Compound  Space group  System  experiment  Method  Remark  Result
Ir2Ni  P-3m1  -1.5% biaxial strain in the (11-20) plane  -  r²SCAN  -  average volume per atom 12.9 Å3/atom
MoTi2S4Se2  Cm  -  -  HSE06+D3(BJ)  -  calculated band-gap energy 0.00 eV
Zn5FeY  P4/mmm  -  -  HSE  not the ground state  near-Fermi-level density of states (DOS, window half-width ≈ 0.4 eV) 0.448 states/eV per atom; highest spin moment of any atom 2.966 Bohr magnetons
ReRb2Cl6  Fm-3m  at the lattice parameters of K2ReCl6  -  DFT-LDA  -  highest spin moment of any atom 1.663 Bohr magnetons
AgPdHf  I4mm  -  -  r²SCAN  -  heat of formation -0.50 eV atom⁻¹
Al3Cu6Eu2Ba  C2/m  +2.4% (010) biaxial strain  -  GGA-PBEsol  -  average volume per atom 20.9 Å3/atom
Ta2LiNaS4  P-3m1  -  -  r²SCAN  -  calculated band-gap energy 0.79 eV
Al4Pd2Mn  R-3m  ferromagnetic (0001) planes stacked antiferromagnetically  -  HISS  -  net magnetic moment μ 0.00 Bohr magnetons per atom
cubic perovskite NiTlF3  -  +2% (110) biaxial strain  -  GGA-PBEsol  -  highest spin moment of any atom 1.562 Bohr magnetons; ΔE vs. the undeformed cell 4.567 meV/atom; average in-plane stress (σ_xx + σ_yy)/2 (tensile > 0) 2.687 GPa
V2Li2Se3S  P3m1  at the lattice parameters of Li2Nb2Se3S  -  PET-OMAD-S (machine-learned potential)  -  bulk modulus B_0 51 GPa
CsCl-type InRh  Pm-3m  -0.5% (110) biaxial strain  -  OFR2  -  near-Fermi-level density of states (DOS, window half-width ≈ 0.2 eV) 0.596 states/eV per atom; mean Fermi velocity ⟨v_F⟩ 3.823 10⁵ m/s; ΔE vs. the undeformed cell 1.493 meV/atom; average in-plane stress (σ_xx + σ_yy)/2 (tensile > 0) -1.249 GPa
SnNb4C3  P6_3/mmc  -  -  TM  doubtful: it includes the strain energy of another functional's geometry  heat of formation -0.66 eV atom⁻¹
PdCo5Fe  R3m  -2.4% uniaxial deformation along [11-20]  -  GGA-PBEsol  -  net magnetic moment μ 1.58 Bohr magnetons per atom
InSc3YN5  Imm2  -  -  GW (G₀W₀@HSE06)  -  optical absorption threshold at 10 per micron 2.806 eV; reflectance R at λ = 589 nm 25.82 %; n at 589 nm 3.066; imaginary part of the refractive index at 589 nm 0.014; n at 193 nm 2.604; imaginary part of the refractive index at 193 nm 1.510
AgCuIn2S4  Fmm2  -  -  r²SCAN  -  cell parameter a 8.032 angstrom; unit-cell edge length b 8.032 angstrom; cell parameter along the c axis 11.29 angstrom; calculated density 4.828 g/cm^3; ⟨d_NN⟩ 2.379 angstrom
Mn2PbN3  Cmcm  -  -  PBEsol+DMFT  -  largest screened d-shell local moment in the paramagnetic phase 0.398 Bohr magnetons; maximum equal-time d-shell moment 1.976 Bohr magnetons; quasiparticle mass enhancement 1/Z 1.450
Sc4CSeS2  Imma  Imma chemical order, 46% hetero-pairs  -  r²SCAN  -  calculated band-gap energy 0.00 eV
CdTi4Sb  P-6m2  -  -  GGA-PBEsol  -  near-Fermi-level density of states (DOS, window half-width ≈ 0.2 eV) 0.997 states/eV per atom
SiC2N4  Pn-3m  +3% biaxial strain in the (001) plane, other dimensions held  -  HSE  -  effective mass of electrons 1.11 m₀
tetragonal rutile tin(IV) oxide  -  -  electron mass 0.3 m_e (density-of-states)  DFT-LDA  -  effective mass of electrons 0.19 m₀
Ag2Pd5Te  I4mm  -  -  PET-OMat-S (machine-learned potential)  -  heat of formation -0.15 eV atom⁻¹
C10H22MnN4O16P4  P-1  at 2.5 GPa  -  r2SCAN+rVV10  doubtful  effective mass of electrons 6.70 m₀
Sc2Ge2O7  C2/m  at 9 GPa  -  rigid-ion Morse (force field)  -  bulk modulus B_0 206 GPa
GdSiO  R-3m  -  -  r²SCAN  -  heat of formation -2.32 eV atom⁻¹
AlSc5YN7  R3m  -  -  HSE  -  calculated band-gap energy 1.00 eV
SnGeS3  P-31m  -  -  r2SCAN+rVV10  -  heat of formation -0.41 eV atom⁻¹
FeSi-type cobalt monogermanide  -  -3.6% biaxial strain in (001), no Poisson relaxation  -  r²SCAN  -  ⟨d_NN⟩ 2.316 angstrom; min. Ge–1NN distance 2.316 angstrom; maximum first-shell Ge–neighbour separation r_max 2.796 angstrom
CaPb2B6O12  R-3  -  -  mBEEF  -  optical absorption threshold at 10 per micron 5.387 eV; reflectance R at λ = 589 nm 8.183 %; n at 589 nm 1.801; imaginary part of the refractive index at 589 nm 0.000; n at 193 nm 2.246; imaginary part of the refractive index at 193 nm 0.771
Al2In4NAs5  P3m1  -  -  PBEsol+D3  doubtful: it includes the strain energy of another functional's geometry  heat of formation -0.19 eV atom⁻¹
NiCo3  R-3m  -1.5% (0001) biaxial strain  -  GGA-PBEsol  -  near-Fermi-level density of states (DOS, window half-width ≈ 0.2 eV) 1.017 states/eV per atom; mean Fermi velocity ⟨v_F⟩ 3.256 10⁵ m/s; spin polarisation in the vicinity of the Fermi level -70.96 %; highest spin moment of any atom 1.714 Bohr magnetons; ΔE vs. the undeformed cell 9.139 meV/atom; average in-plane stress (σ_xx + σ_yy)/2 (tensile > 0) -8.718 GPa
Ni4Fe3Hf2  C2/m  -  -  GGA-PBEsol  -  heat of formation -0.38 eV atom⁻¹
Rh6NiCu  C2/m  -  -  MACE-MPA-0 (machine-learned potential)  without LO-TO splitting  highest Γ-point phonon frequency 208 cm⁻¹